[r2SCAN meta-GGA] Y5In (P4/mmm): resistivity × MFP, worst axis = 130 ×10⁻¹⁶ Ω m²
[r²SCAN+rVV10] Y4SnSb2Se (P2/m): resistivity × MFP, worst axis = 84.4 ×10⁻¹⁶ Ω m²